Calculated properties

## LaHO2 in P21/m, no. 11
DFT (PBEsol) results
E_form: -2.65 eV/atom

## Y2TaNbO8 in P-1, no. 2, 2 + 2 superlattice
DFT (PBEsol) results
directionally averaged hole effective mass (harmonic mean): 1.775 m₀

## BaSrZr2O6 in P4/mmm
DFT (PBEsol) results
CBM effective mass: 0.49 m₀

## InGaSeTe, 2D sheet, two layers, parallel, Se over a hollow
DFT (LDA) results
remark: doubtful
CBM depth below vacuum: 4.95 eV

## Zr2SnSiO8 in I-4m2, no. 119
MACE-MPA-0 (machine-learned potential) results
Hill-averaged shear modulus GH: 62.81 GPa
modulus of elasticity (Hill average): 169.9 GPa
second-order elastic constant C11: 310.3 GPa
second-order elastic constant C12: 89.49 GPa
second-order elastic constant C13: 138.9 GPa
second-order elastic constant C33: 403.8 GPa

## MgCdSeS in I212121, no. 24, 1 + 1 superlattice
revPBE results
directionally averaged hole effective mass (harmonic mean): 0.487 m₀

## ScAg2Mg in Fm-3m
DFT (PBEsol) results
volume: 18.4 A^3/atom

## TaVNbCN2 in Amm2, no. 38, 2 + 2 superlattice
DFT (r2SCAN) results
mass density: 9.288 g cm⁻³
mean nearest-neighbour distance: 2.067 Å
lattice constant a: 11.30 Å
b lattice parameter: 9.033 Å
c-axis length: 5.114 Å
average distance from Ta to its 6 nearest neighbors: 2.164 Å

## MnFeCoNi in Pmmn, no. 59, 1 + 1 superlattice
WC results
net magnetization: 1.85 Bohr magnetons per atom
experimental value: MnFeCoNi (fcc, Fm-3m): saturation moment per atom 0.19 μB (as-cast, not at 0 K)

## SnPbZrRuO6 in R3m, no. 160, 1 + 1 superlattice
DFT (PBEsol) results
net magnetization: 0.20 Bohr magnetons per atom

## MoSe2, sheet
DFT (LDA) results
E_form: -0.69 eV/atom

## ordered Cs0.5Rb0.5Br in P4/mmm, no. 123, 2 + 2 superlattice
DFT (PBE) results
remark: doubtful
directionally averaged hole effective mass (harmonic mean): 1.536 m₀